Calculated properties

Crystal & Symmetry & Case & Functional & Remark & Result & expt. \\
\hline
Hf$_3$S$_3$Se$_2$Te & R3 & - & r2SCAN+D3(BJ) & - & theoretical min. direct gap 1.572 eV & - \\
RuNiGe2 & P4/mmm & - & HSE06 & - & cell volume per atom 13 Å³/atom & - \\
Ca2CdCuGa6 & C222 & - & r2SCAN & - & crystallographic density D$_x$ 5.750 g/cm³; avg. NN distance r$_{NN}$ 2.657 Å; a 5.959 Å; b lattice parameter 11.00 Å; cell parameter along the c axis 5.943 Å; mean Cd–neighbor distance (4 nearest neighbors) 2.711 Å & - \\
HgMg$_2$SSe$_2$ & P3m1 & - & HSE06 & - & electron band mass 0.15 m₀ & - \\
K$_3$AgCl$_4$ & Cmmm & - & optB88-vdW & - & G$_{Hill}$ 10.51 GPa; E$_{Hill}$ 28.13 GPa; Poisson's ratio (Voigt–Reuss–Hill average) 0.338; polycrystalline P-wave velocity 3.946 km/s; aggregate shear-wave velocity V$_S$ 1.951 km/s & - \\
CsBiS$_2$ & R3m & - & r2SCAN+D4 & - & orientationally averaged electronic relative permittivity ε$_r$,∞ 6.942; direction-averaged n(0) 2.635 & - \\
AgInSTe & Cc & - & MACE-MPA-0+D3(BJ) (machine-learned potential) & - & E$_{form}$ -0.3 eV/atom & - \\
Cs$_2$TiSe$_3$ & Cmcm & +2% biaxial strain in the (010) plane, other dimensions held & SG4 & - & theoretical min. direct gap 0.913 eV & - \\
Ba2ZrGeO6 & Fm-3m & - & DD-PBE0 & - & theoretical min. direct gap 6.217 eV & - \\
GaAl6BN8 & F-43m & - & PBEsol & without LO-TO splitting & top zone-centre optical mode 771 1/cm & - \\
Sc$_8$In$_2$AlGa & Imm2 & - & r2SCAN & - & density of electronic states g(E) within roughly 0.4 eV on either side of the Fermi level 1.066 states/eV per atom; maximum phonon frequency at Γ (simulation cell) 279.1 1/cm; mixing energy relative to Sc$_4$InAl and Sc$_4$InGa in the P$\bar{6}$m2 structure -2.588 meV atom⁻¹ & - \\
MgZnO$_2$ & P6$_3$mc & at 1.5 GPa & r2SCAN & - & relative volume change -1.024 % & - \\
RbBrCl2 & P63/mmc & - & LDA & - & E$_{form}$ -1.3 eV/atom & RbBrCl2 (phase not stated): formation enthalpy = -116.2 kcal/mol (298 K) \\
Ag3B & P6322 & - & vdW-DF-cx & - & E$_{form}$ 0.5 eV/atom & - \\
Au$_2$Cu$_2$SnBi & I4mm & - & PBEsol & without LO-TO splitting & top zone-centre optical mode 192 1/cm & - \\
Cd2Zn2STe3 & Pmm2 & - & PET-OMAD-S (machine-learned potential) & - & E$_{form}$ -0.4 eV/atom & - \\